Relaxed structures from a DFT study of the aqueous cleavage of the Zr-O bond of Zr(OH)3-OZr(OH)3 (a cluster model of ZrO2) by two HF; 3 further explicit waters, its parts already together

They can include metastable forms and fragments. Learned potentials proposed many of the starting structures.

An intermediate (2 F, 14 H, 10 O and 2 Zr atoms, singlet), relaxed in B3LYP-D4 in a continuum of water:
28
pbc="F F F"
O 0.248 2.364 0.696
Zr -1.605 1.084 0.601
O -1.88 2.241 2.643
O -0.269 -0.121 1.984
O -1.031 -0.125 -0.838
Zr 0.14 -1.646 -1.32
O 1.672 -3.418 -1.724
O 0.16 -1.578 -3.338
O 0.923 -1.909 0.589
F -1.259 -3.075 -1.143
F 2.42 1.325 0.274
O 1.978 -0.323 -1.516
O -2.406 2.62 -0.422
O -3.298 0.181 1.173
H 1.182 1.936 0.526
H -2.284 1.762 3.384
H 0.863 -1.727 -3.985
H 2.096 -3.469 -2.596
H 0.284 -0.84 1.51
H -1.099 2.689 3.009
H 2.09 0.131 -2.364
H 0.228 3.216 0.236
H 0.308 0.33 2.618
H 2.184 0.361 -0.775
H 2.372 -3.592 -1.075
H -1.948 3.352 -0.856
H -3.913 0.342 1.901
H 1.843 -2.113 0.807

The products' complex (2 F, 14 H, 10 O and 2 Zr atoms, singlet), relaxed in B3LYP-D4 in a continuum of water:
28
pbc="F F F"
O -0.912 1.425 -3.21
Zr -0.21 1.828 -0.997
O 1.258 2.787 -1.991
O -1.461 3.387 -0.785
O 1.147 0.003 -1.282
Zr 0.265 -2.244 2.04
O -1.453 -0.919 1.508
O 0.667 -2.169 0.002
O 1.366 -0.258 2.092
F -0.47 -1.874 3.883
F 2.034 -2.89 2.699
O -0.648 -4.005 1.865
O -1.634 0.348 -0.701
O 0.507 1.859 0.929
H -1.322 0.58 -3.455
H 1.03 0.592 1.634
H -1.915 -0.409 2.19
H -1.534 -0.406 0.62
H 0.279 -2.821 -0.599
H 1.688 2.615 -2.839
H 2.334 -0.238 2.067
H -0.746 -4.661 1.163
H -1.279 4.317 -0.976
H 2.106 0.121 -1.349
H -0.296 1.645 -3.927
H -1.97 -0.263 -1.371
H 0.195 2.518 1.566
H 0.976 -0.869 -0.777
